Simulation summary

thermal (non-plasma) ALD of Ni on Ni(111), a NiCp2 half-cycle followed by a CH3CH2OH half-cycle, doses: 10 Pa for 2 s then 100 Pa for 10 s, with 5 s purges; a mean-field microkinetic model on r²SCAN+rVV10//rev-vdW-DF2 (worse than guessing on published processes) (remark: this model missed its lab check; the model has no sink for the precursor's carbon, so any that stays limits growth; no growth of Ni, with solid C favoured; that may be false, as this functional puts deposition too far uphill); net number of Ni atoms deposited per unit area per cycle at 100 °C: 0.00 atoms/nm²; net number of Ni atoms deposited per unit area per cycle at 200 °C: 0.00 atoms/nm²; net number of Ni atoms deposited per unit area per cycle at 300 °C: 0.00 atoms/nm²; net number of Ni atoms deposited per unit area per cycle at 400 °C: 0.00 atoms/nm²